Simulation summary

Formula & Symmetry & Case & Functional & Remark & γ_surf [J m⁻²] & lab value \\
\hline
BaHfSe3 & No. 63 & (1 1 0) face, 10.0 Å film & r2SCAN meta-GGA & - & 0.33 & - \\
La2Cu2O5 & No. 55 & (1 0 0) face, 5.4 Å film & HSE03 & doubtful: it includes the strain energy of another functional's geometry & 1.38 & - \\
Zr5RuFe4 & No. 123 & (1 0 1) face, 9.3 Å film & HSE06 hybrid DFT & doubtful: it includes the strain energy of another functional's geometry & 1.84 & - \\
Pb2RuBiO6 & P21/c & (001) surface, 16.6 Å film & r2SCAN+rVV10 & not the ground state; doubtful: it includes the strain energy of another functional's geometry & 0.71 & - \\
In2AlSb3 & No. 59 & (0 0 1) face, 10.5 Å film & GGA-PBEsol & - & 0.39 & - \\
double perovskite Cs2AgAuCl6 & No. 139 & (1 0 0) face, 14.4 Å film & GGA-PBEsol & - & 0.15 & - \\
BaZn2AsSb & No. 129 & (1 0 0) face, 9.7 Å film & GGA-PBEsol & - & 0.54 & - \\
zircon-type scandium vanadate & - & (1 1 0) face, 9.6 Å film & vdW-DF3-opt2 & doubtful: it includes the strain energy of another functional's geometry & 0.94 & - \\
SrNi2Ga2 & Fddd & (010) surface, 7.8 Å film & PET-OMat-S (machine-learned potential) & - & 0.94 & - \\
Hf2ZrNi & No. 123 & (1 1 0) face, 6.7 Å film & r2SCAN meta-GGA & - & 1.78 & - \\
K2NiF4-type C2S & No. 139 & (0 0 1) face, 11.6 Å film & GGA-PBEsol & - & 0.84 & - \\
vanadium (V) & No. 223 & (0 0 1) face, 4.1 Å film & CHGNet 0.3.0 (machine-learned potential) & - & 2.34 & V (bcc, Im-3m): mean surface energy 2.5 J/m² \\
In2AlBSb4 & Cm & (010) surface, 8.6 Å film & PET-OMAD-S (machine-learned potential) & - & 0.36 & - \\
Ta3Ru2Al & P4/mmm & (110) surface, 8.4 Å film & HSE06 hybrid DFT & doubtful: it includes the strain energy of another functional's geometry & 2.31 & - \\
Zr2Si & I4/mmm & (100) surface, 5.8 Å film & GGA-PBEsol & - & 2.03 & - \\
Sb4Se3Te3 & No. 71 & (0 1 0) face, 9.1 Å film & DFT-LDA & doubtful: it includes the strain energy of another functional's geometry & 0.29 & - \\
Rb2TeBr4I2 & No. 87 & (1 0 1) face, 12.7 Å film & r2SCAN meta-GGA & - & 0.07 & - \\
Rh2Ge & No. 62 & (1 0 0) face, 10.8 Å film & r2SCAN+SOC & doubtful: it includes the strain energy of another functional's geometry & 1.89 & - \\
Ga4P3Sb & No. 8 & (0 1 0) face, 7.9 Å film & SevenNet-l3i5 (machine-learned potential) & - & 0.57 & - \\
In3Te & P4/mmm & (110) surface, 5.6 Å film & GGA-PBEsol & - & 0.34 & - \\
PtCu2Al & C2/m & (010) surface, 4.2 Å film & PET-OMat-S (machine-learned potential) & - & 1.81 & - \\
Pd5Sn2 & No. 72 & (0 1 0) face, 12.5 Å film & GGA-PBEsol & - & 1.63 & - \\
MnAuZn2 & No. 119 & (1 0 0) face, 4.0 Å film & r2SCAN meta-GGA & - & 1.20 & - \\
MgHfZn & P4/nmm & (100) surface, 9.6 Å film & r2SCAN meta-GGA & - & 1.45 & - \\